Computed values

germanium (Ge) (Ia-3), (110) facet, H-terminated 10.0 Å slab by PW91 (remark: doubtful: it includes the strain energy of another functional's geometry) → E_surf with the bulk solid and H2 molecules as reference states 0.225 J/m²
3C-silicon carbide (110) (F-43m), H-terminated 4.6 Å slab by GGA-PBE (remark: doubtful: it includes the strain energy of another functional's geometry) → E_surf with the bulk solid and H2 molecules as reference states -0.160 J/m²
SiGe (001) (Pmma), H-terminated 5.6 Å slab by GGA-PBE → E_surf with the bulk solid and H2 molecules as reference states 0.675 J/m²